DFT-PBEsol gives tetragonal BaAg₂Se₂ (#139) a ΔE_f of -0.9 eV atom⁻¹.
hybrid DFT (HSE06) gives tetragonal NbZrN (#129) a ΔE_f of -0.9 eV atom⁻¹.